Crystal, Symmetry, Case, Theory, Surface energy γ [J m-2]
Bi5S8, F-43m, (311) surface, r²SCAN+rVV10, 0.29
Mo2Co3Si Laves phase (11-22), -, -, r²SCAN, 2.72
ScTaRu2 (110), No. 225, -, r²SCAN, 2.55
Lu11Y12HfO26(O2)11, P1, (1-11) surface, r²SCAN, 1.13
beta-CuSCN (11-20), No. 160, -, r²SCAN, 0.12
Ni2GeSi, P21/m, "(10-1) surface, no spin", r²SCAN+rVV10, 1.94
Bi16GeO19(SO3)7 (100), No. 1, -, r²SCAN, 0.50
Sr2V3O9 (11-1), No. 9, -, r²SCAN+U+rVV10, 0.92
Fe2Pt3Al, P4/mmm, (103) surface, r²SCAN, 1.65
Mg2VN3, Cmc21, (010) surface, r²SCAN, 1.71
Ta3Nb8SbO28F4 (021), No. 65, -, r²SCAN, 0.75
Li3Pd3Be2 (21-30), No. 189, -, r²SCAN, 1.10